When Cu₄Zn₃Ga [P4/mmm, No. 123] is calculated with DFT (r2SCAN), the Im ε_inter at ħω = 0.5 eV is 37, the Im ε_inter at ħω = 0.75 eV is 8.7, the Im ε_inter at ħω = 1 eV is 2.9, the Im ε_inter at ħω = 1.25 eV is 1.5, the Im ε_inter at ħω = 1.5 eV is 1.0 and the Im ε_inter at ħω = 2 eV is 8.1.

When Zr₃Rh₂Ir [Cmmm, No. 65] is calculated with DFT (r2SCAN), the Im ε_inter at ħω = 3 eV is 12 and the Im ε_inter at ħω = 5 eV is 12.

When Au₂ZnGa [C2/c, No. 15] is calculated with DFT (r2SCAN), the Im ε_inter at ħω = 0.5 eV is 108, the Im ε_inter at ħω = 0.75 eV is 78, the Im ε_inter at ħω = 1 eV is 57, the Im ε_inter at ħω = 1.25 eV is 44, the Im ε_inter at ħω = 1.5 eV is 34 and the Im ε_inter at ħω = 2 eV is 22.

We ran DFT (r2SCAN) on MgAg12Al3 [P4/mmm] and found that its Im ε_inter at ħω = 3 eV is 8.0 and its Im ε_inter at ħω = 5 eV is 3.9.

We ran DFT (r2SCAN) on Ba₄In₂P [I4/mmm, No. 139] and found that its Im ε_inter at ħω = 3 eV is 8.7 and its Im ε_inter at ħω = 5 eV is 5.6.

We ran DFT (r2SCAN) on Au4HgP10 [R3m] and found that its Im ε_inter at ħω = 0.5 eV is 25, its Im ε_inter at ħω = 0.75 eV is 11, its Im ε_inter at ħω = 1 eV is 5.6, its Im ε_inter at ħω = 1.25 eV is 3.8, its Im ε_inter at ħω = 1.5 eV is 4.1 and its Im ε_inter at ħω = 2 eV is 8.3.

When SrYGa3 [Cmcm] is calculated with DFT (r2SCAN), the Im ε_inter at ħω = 0.5 eV is 22, the Im ε_inter at ħω = 0.75 eV is 16, the Im ε_inter at ħω = 1 eV is 24, the Im ε_inter at ħω = 1.25 eV is 23, the Im ε_inter at ħω = 1.5 eV is 18 and the Im ε_inter at ħω = 2 eV is 18.

When Y5NiS4 [C2/m] is calculated with DFT (r2SCAN), the Im ε_inter at ħω = 0.5 eV is 62, the Im ε_inter at ħω = 0.75 eV is 38, the Im ε_inter at ħω = 1 eV is 23, the Im ε_inter at ħω = 1.25 eV is 16, the Im ε_inter at ħω = 1.5 eV is 11 and the Im ε_inter at ħω = 2 eV is 7.5.

We ran r²SCAN+rVV10 on CsYbSe₂ [P6₃/mmc, No. 194] and found that its Im ε_inter at ħω = 3 eV is 0.97 and its Im ε_inter at ħω = 5 eV is 3.9.

When La₈CuAl₂ [C2/m, No. 12] is calculated with DFT (r2SCAN), the Im ε_inter at ħω = 3 eV is 9.8 and the Im ε_inter at ħω = 5 eV is 4.8.

We ran DFT (r2SCAN) on In₅Sn₇ [Pmm2, No. 25] and found that its Im ε_inter at ħω = 3 eV is 6.2 and its Im ε_inter at ħω = 5 eV is 1.2.

We ran DFT (r2SCAN) on HfZrCu₂ [P4/mmm, No. 123] and found that its Im ε_inter at ħω = 3 eV is 9.5 and its Im ε_inter at ħω = 5 eV is 8.9.